Simulation summary

Crystal; Space group; Case; Theory; Remark; Maximum zone-center phonon frequency (no LO-TO splitting) [1/cm]
Br3F; Cmc21; external pressure of 6 GPa; DFT (LDA); without LO-TO splitting; 289